Simulation summary

[SOGGA] RbLiSnF6 (rubidium lithium tin fluoride) in P312, (11-20) facet, t_film = 8.1 Å: E_vac − E_VBM = 6.6 eV
[r2SCAN+D3(BJ)] 1T-NbS2 in P-3m1: mean atomic volume = 19 Å³/atom
[DFT (PBEsol)] Ti2Ir6B (titanium iridium boride) in Fm-3m: N(E) within ~0.4 eV of EF = 0.380 states/eV per atom
[HSE06 hybrid DFT] ordered Sc0.875In0.125N in Pmmm, O_N defect (site 2 of 5), 1-in-16 replacement: theoretical largest eigenvalue gap in the neighborhood of the Fermi level = 1.277 eV, theoretical energy gap between occupied and unoccupied states = 0.000 eV
[HSE06 hybrid DFT] CaMn4Ge6 (calcium manganese germanide) in I-42m, (100) facet, t_film = 9.5 Å (remark: doubtful): work function φ = 4.2 eV
[DFT-LDA] wurtzite MgTe, Ir_Mg defect, with 2.78% iridium: theoretical energy gap between occupied and unoccupied states = 0.341 eV
[r2SCAN meta-GGA] HfW2C2 (hafnium tungsten carbide) in R-3m, W_Hf^{0} defect, 35-site supercell: mean radial displacement of the defect's first coordination shell (positive outward) = -0.042 Å, maximum host-atom displacement = 0.042 Å
[TM] Sc4SiAsS2 in P2/m, Zn substituting for Si, 1 in 4 (remark: doubtful: it includes the strain energy of another functional's geometry): ΔE_sub = 1.6 eV